DFT results

According to PBEsol, the (010) face of monoclinic ordered Hg<sub>0.2</sub>Zn<sub>0.8</sub>Se<sub>0.2</sub>Te<sub>0.8</sub> in Cm, no. 8 (slab thickness = 4.3 Å) has a valence band maximum below the vacuum level of 5.40 eV. At the SG4 level, an isolated sheet of TeSe<sub>2</sub> shows a valence band maximum below the vacuum level of 5.48 eV. At the LDA level, the point defect Ti<sub>Hf</sub>[0] (site 2 of 4) in a sheet of ordered Hf<sub>0.8</sub>Ti<sub>0.2</sub>S<sub>0.2</sub>Se<sub>1.8</sub> (simulation box of 30 atoms) shows a valence band maximum below the vacuum level of 5.78 eV. According to PBEsol, the (010) surface of CaAs2 in Pnma (9.4 Å film) has a valence band maximum below the vacuum level of 4.04 eV. At the SCAN+rVV10 level, the (0001) face of hexagonal CsMo<sub>3</sub>S<sub>3</sub> in P6<sub>3</sub>/m, no. 176 (slab thickness = 8.8 Å) shows a valence band maximum below the vacuum level of 4.16 eV. At the PBEsol level, a (110) film of CsSnS3 (about 7 Å thick, with O for the outermost S) shows a valence band maximum below the vacuum level of 4.73 eV. At the HSE06 level, the (110) face of orthorhombic SrHOI in Pnma, no. 62 (slab thickness = 9.2 Å) shows a valence band maximum below the vacuum level of 6.47 eV. At the PBEsol level, the (010) face of orthorhombic K<sub>2</sub>PdF<sub>3</sub>Br in Amm2, no. 38 (slab thickness = 19.8 Å) shows a valence band maximum below the vacuum level of 4.75 eV. According to r2SCAN, an isolated sheet of Hf<sub>2</sub>TiSe<sub>6</sub> has a valence band maximum below the vacuum level of 5.75 eV. At the LDA level, the (101) face of scheelite-type LiBiF<sub>4</sub> (slab thickness = 4.8 Å) shows a valence band maximum below the vacuum level of 7.08 eV. At the HISS level, the (010) surface of Pb5SSe3Te in Cm (6.5 Å film) shows a valence band maximum below the vacuum level of 5.05 eV. According to PBEsol, the (001) face of orthorhombic Ca<sub>3</sub>InN<sub>3</sub> in Cmcm, no. 63 (slab thickness = 5.0 Å) has a valence band maximum below the vacuum level of 3.57 eV. According to HSE06+D3, an isolated sheet of monoclinic ordered ZrSe<sub>1.5</sub>Te<sub>0.5</sub> in Cc, no. 9 (2-layer-thick film) has a valence band maximum below the vacuum level of 5.66 eV. At the PBEsol level, a (110)-oriented film of ordered GaP<sub>0.5</sub>As<sub>0.5</sub> (≈10-Å-thick layer) shows a valence band maximum below the vacuum level of 4.84 eV. At the WC level, the (100) face of monoclinic MgZrTiO<sub>5</sub> in C2/m, no. 12 (slab thickness = 10.0 Å) shows a valence band maximum below the vacuum level of 7.15 eV. According to vdW-DF-cx, the (010) face of monoclinic Rb<sub>4</sub>Au<sub>2</sub>O in C2/m, no. 12 (slab thickness = 6.5 Å) has a valence band maximum below the vacuum level of 2.74 eV. According to HSE12s, an isolated sheet of rhombohedral LaFAt<sub>2</sub> in R3m, no. 160 (4-layer-thick film) (remark: doubtful: the result may have an error that comes from the set-up or the analysis) has a valence band maximum below the vacuum level of 6.38 eV. At the HSE06 level, the (100) face of tetragonal MgCu<sub>2</sub>GeSe<sub>4</sub> in I-42m, no. 121 (slab thickness = 14.3 Å) shows a valence band maximum below the vacuum level of 6.55 eV. According to WC, the (11-20) face of rhombohedral ZnIn<sub>4</sub>P<sub>4</sub>S in R3m, no. 160 (slab thickness = 8.2 Å) has a valence band maximum below the vacuum level of 5.25 eV. According to LDA, the (11-20) surface of RbGeO6I in P312 (10.1 Å film) has a valence band maximum below the vacuum level of 6.61 eV. According to PBEsol, the (001) surface of NaAsS2 in C2/c (13.7 Å film) has a valence band maximum below the vacuum level of 5.08 eV. According to HSE06, the (11-20) surface of ScAgTe2 in R3m (4.2 Å film) has a valence band maximum below the vacuum level of 5.98 eV. According to PBEsol, the (110) face of orthorhombic YTaN<sub>2</sub>O in Pmc2<sub>1</sub>, no. 26 (slab thickness = 12.5 Å) has a valence band maximum below the vacuum level of 5.90 eV. At the HSE06 level, the (010) face of orthorhombic ordered Ga<sub>0.2</sub>Al<sub>0.8</sub>As<sub>0.2</sub>Sb<sub>0.8</sub> in Imm2, no. 44 (slab thickness = 10.7 Å) shows a valence band maximum below the vacuum level of 5.24 eV. At the TASK level, the (100) face of tetragonal FrLiHgSe<sub>2</sub> in I-4m2, no. 119 (slab thickness = 8.8 Å) shows a valence band maximum below the vacuum level of 5.02 eV. At the MGGAC level, the (100) face of tetragonal Al<sub>2</sub>TeSe<sub>4</sub> in I4/m, no. 87 (slab thickness = 11.2 Å) shows a valence band maximum below the vacuum level of 6.50 eV. At the r2SCAN+rVV10 level, the (11-20) face of rhombohedral copper aluminum selenide (CuAlSe<sub>2</sub>) in R3m, no. 160 (slab thickness = 11.9 Å) shows a valence band maximum below the vacuum level of 4.96 eV. At the r2SCAN level, the (100) face of orthorhombic ordered Mg<sub>0.2</sub>Hg<sub>0.8</sub>Se<sub>0.2</sub>Te<sub>0.8</sub> in Imm2, no. 44 (slab thickness = 9.1 Å) shows a valence band maximum below the vacuum level of 5.23 eV. According to BEEF-vdW, an isolated sheet of ordered W<sub>0.75</sub>Mo<sub>0.25</sub>STe has a valence band maximum below the vacuum level of 5.31 eV. At the MS-B86bl level, the (010) face of orthorhombic Pb<sub>2</sub>CdSe<sub>2</sub>Te in Immm, no. 71 (slab thickness = 12.1 Å) shows a valence band maximum below the vacuum level of 4.21 eV. At the TM level, the (110) face of tetragonal LaPtAs in I4<sub>1</sub>md, no. 109 (slab thickness = 7.4 Å) shows a valence band maximum below the vacuum level of 3.57 eV. According to SCAN, the (101) face of tetragonal zinc orthosilicate (Zn<sub>2</sub>SiO<sub>4</sub>) in I-42m, no. 121 (slab thickness = 12.1 Å) has a valence band maximum below the vacuum level of 7.39 eV.